{"compound": "Ca₃MnO₄", "space_group": "C2/m, #12", "system": "point defect Sc_{Ca} (site 1 of 2), under +0.5% of biaxial strain in the (010) plane ({110} on the underlying cubic axes), 8.33% Sc", "method": "GGA-PBE", "total spin moment per cell [μB]": 19, "largest on-site spin moment [μB]": 4.318}
{"compound": "BST 50/50 (BaSrTi₂O₆)", "space_group": "R3m, #160", "system": "point defect Bi_{Ti} (site 2 of 2), 25% Bi", "method": "GGA-PBEsol", "remark": "doubtful", "total spin moment per cell [μB]": 0.441, "largest on-site spin moment [μB]": 0.084}
{"compound": "InGaO₃", "space_group": "R3c, #161", "system": "point defect Cd_{In}, 25% Cd", "method": "SCAN", "total spin moment per cell [μB]": 1, "largest on-site spin moment [μB]": 0.103}
{"compound": "GeSi₅N₈", "space_group": "Pm, #6", "system": "point defect C_{N} (site 5 of 8), 6.25% C", "method": "GGA-PBEsol", "total spin moment per cell [μB]": 0.999, "largest on-site spin moment [μB]": 0.341}
{"compound": "BN", "space_group": "P-6m2", "system": "O substituting for N (site 1 of 2), 1 in 18", "method": "rev-vdW-DF2", "remark": "doubtful: the moment doesn't fit the electron count, so bands are partly filled on this k-mesh", "total spin moment per cell [μB]": 0.875, "largest on-site spin moment [μB]": 0.068}
{"compound": "Fe2P-type barium diiodide", "system": "point defect Se_{I} (4-fold site), 8.33% Se", "method": "GGA-PBE", "total spin moment per cell [μB]": 1}
{"compound": "VCr₂O₆", "space_group": "P4₂/mnm, #136", "system": "point defect Fe_{V}, 1 in 4", "method": "r2SCAN meta-GGA", "total spin moment per cell [μB]": 21, "largest on-site spin moment [μB]": 2.378}
{"compound": "ReAg2Cl6", "space_group": "R-3", "system": "neutral Ag-on-Re antisite, 36-atom cell", "method": "GGA-PBEsol", "remark": "not the ground state", "total spin moment per cell [μB]": 6, "largest on-site spin moment [μB]": 1.816}